DFT results

We ran PBEsol on the (11-20) surface of Hg2SSe (P3m1) (4.3 Å film) and found that its mean NN distance is 2.462 Å, its film thickness measured between the outermost atomic centers is 2.712 Å and its shortest nearest-neighbor distance is 2.422 Å.
When a (11-20)-oriented surface of NiCu3 (R-3m, No. 166) (t_film = 7.4 Å) is calculated with LDA, the mean NN distance is 2.384 Å, the film thickness measured between the outermost atomic centers is 6.052 Å and the shortest nearest-neighbor distance is 2.307 Å.
We ran r²SCAN on a (110)-oriented surface of Ta2NbIr (Fm-3m, No. 225) (t_film = 9.0 Å) and found that its mean NN distance is 2.707 Å, its film thickness measured between the outermost atomic centers is 6.933 Å and its shortest nearest-neighbor distance is 2.637 Å.
We ran PBEsol on a (110) film of NiAl (about 14 Å thick, with Fe for the outermost Al) and found that its mean NN distance is 2.443 Å, its vertical distance between the top and bottom atoms is 12.15 Å and its nearest-neighbour separation between a substitutional atom and the host film is 2.456 Å.
We ran rev-vdW-DF2 on a sheet of InBr (Cmcm) (2 layers) and found that its mean NN distance is 3.027 Å, its vertical distance between the top and bottom atoms is 9.721 Å and its mean layer spacing is 6.173 Å.
When a (0001)-oriented surface of HfNi3 (P63/mmc, No. 194) (t_film = 6.4 Å) is calculated with PBE, the mean NN distance is 2.570 Å, the film thickness measured between the outermost atomic centers is 4.214 Å and the shortest nearest-neighbor distance is 2.515 Å.
We ran PBE on the (10-10) surface of V2AlC MAX phase (P63/mmc) (7.6 Å film) and found that its mean NN distance is 2.163 Å, its film thickness measured between the outermost atomic centers is 6.803 Å and its shortest nearest-neighbor distance is 1.967 Å.
We ran PBEsol on a nanosheet of Hf2SnO6 and found that its mean NN distance is 2.079 Å, its vertical distance between the top and bottom atoms is 1.965 Å, its cell length a is 3.203 Å, its b lattice parameter is 16.73 Å and its average bond length from O to its 3 closest atoms is 2.093 Å.
When a (101)-oriented surface of Bi2O2Se (bismuth oxyselenide) (I4/mmm, No. 139) (t_film = 11.1 Å) is calculated with PBEsol, the mean NN distance is 2.349 Å, the film thickness measured between the outermost atomic centers is 9.606 Å and the shortest nearest-neighbor distance is 2.155 Å.
When a sheet of Pt2SSe3 (P2/m) (1 layer) is calculated with PBE+D3(BJ), the mean NN distance is 2.458 Å, the vertical distance between the top and bottom atoms is 7.574 Å, the cell length a is 3.682 Å and the b lattice parameter is 6.380 Å.
We ran PBE on a (110)-oriented surface of BaMg2N2 (P2/m, No. 10) (t_film = 10.7 Å) and found that its mean NN distance is 2.180 Å, its film thickness measured between the outermost atomic centers is 9.415 Å and its shortest nearest-neighbor distance is 2.013 Å.
We ran PBE+D3(BJ) on a nanosheet of Hf2TaS5Se (Cm, No. 8) (1-layer) and found that its mean NN distance is 2.511 Å, its vertical distance between the top and bottom atoms is 3.188 Å, its cell length a is 3.524 Å and its b lattice parameter is 18.37 Å.
When a (100)-oriented surface of RuCuAl4 (I422, No. 97) (t_film = 5.9 Å) is calculated with r²SCAN, the mean NN distance is 2.456 Å, the film thickness measured between the outermost atomic centers is 4.433 Å and the shortest nearest-neighbor distance is 2.439 Å.
When the (11-20) surface of hexagonal LiO (P63/mmc) (4.7 Å film) is calculated with PBE, the mean NN distance is 1.730 Å, the film thickness measured between the outermost atomic centers is 3.132 Å and the shortest nearest-neighbor distance is 1.546 Å.
We ran PBE on a (11-20)-oriented surface of SrCaBr4 (R-3m, No. 166) (t_film = 10.4 Å) and found that its mean NN distance is 2.984 Å, its film thickness measured between the outermost atomic centers is 8.154 Å and its shortest nearest-neighbor distance is 2.867 Å.
We ran PBE on a (11-20)-oriented surface of CaGa2As2 (R-3m, No. 166) (t_film = 8.1 Å) and found that its mean NN distance is 2.554 Å, its film thickness measured between the outermost atomic centers is 6.353 Å and its shortest nearest-neighbor distance is 2.402 Å.